r2SCAN meta-GGA predicts that Al5AsSb4 [R3m] (-0.8% biaxial strain in the (0001) plane) has an out-of-plane strain ε⊥ for the (0001) orientation of 0.412 %.
DFT (PBEsol) gives the Nb-Mo-Cu compound NbMo2Cu [P4/mmm] a B0 of 225 GPa.
r2SCAN meta-GGA predicts that the Ba-Mg-Cd-Ga compound BaMg2CdGa [I4mm] has a ρ of 4.434 g/cc, an average nearest-neighbor distance of 2.947 Å, an a-axis length of 4.808 Å, a cell length c of 11.93 Å and a mean bond length between the Cd site and its 5 nearest neighbours of 2.942 Å.
SevenNet-l3i5 (machine-learned potential) predicts that hafnium molybdenum gallium carbide (HfMo3Ga2C2) [P3m1] has a volume of 14.2 Å3/atom.
PBEsol+DMFT predicts that C40 chromium disilicide (uniaxial strain ∥ [0001]: -3.6%) has a largest long-lived d-shell local moment in the paramagnetic state of 0.028 Bohr magnetons and a largest instantaneous d-shell magnetic moment of 1.796 Bohr magnetons.
HSE06 hybrid DFT gives cesium gold iodide (Cs3Au2I) [Immm] (cell parameters taken from Cs3Au2Br) an average nearest-neighbor distance of 3.666 Å and a mean bond length between the I site and its 6 nearest neighbours of 3.774 Å.
MACE-MPA-0 (machine-learned potential) predicts that cobalt silver silicide (Co2AgSi2) [P4/mbm] has a B0 of 193 GPa.
HISS predicts that Sr2CoO2Cl2 [I4/mmm] has a volume of 17.8 Å3/atom.
r2SCAN meta-GGA predicts that ordered Sn0.125Si0.875 [R3] (biaxially strained by +3% in the (0001) plane) has a strain energy per atom of 17.11 meV per atom and an avg. in-plane stress (+ = tension) of 4.467 GPa.
SOGGA gives Na2CdCl2Br2 [I4/mmm] (remark: without LO-TO splitting) an ω_max(Γ) of 276 cm⁻¹.
MACE-MPA-0 (machine-learned potential) gives the W-Pd compound WPd4 [I4/m] a lowest Γ-point phonon frequency excluding acoustic modes (imaginary reported as negative) of 95.08 cm⁻¹.
r2SCAN meta-GGA predicts that lutetium gold gallium sulfide (LuAu2GaS4) [I-4] (remark: without LO-TO splitting) has an ω_max(Γ) of 345 cm⁻¹.
SevenNet-l3i5 (machine-learned potential) predicts that the Ti-Ni-Co-Al compound TiNiCoAl [F-43m] (8 GPa) has a lowest Γ-point phonon frequency excluding acoustic modes (imaginary reported as negative) of 96.15 cm⁻¹.
MACE-MPA-0 (machine-learned potential) gives lanthanum gold germanide (La4Au3Ge) [Pmm2] a volume of 28.1 Å3/atom.
B3LYP predicts that barium selenide [Fm-3m] (cell parameters taken from PbSe) has a computed energy gap of 2.61 eV. As measured, unstrained BaSe (NaCl type, Fm-3m) has a band gap of 3.42 eV (single crystal, 2 K, indirect, X conduction band to Gamma valence band).
HSE06 hybrid DFT gives Ga5PAsSb3 [Imm2] (at 1 GPa) a computed Eg^dir of 0.906 eV.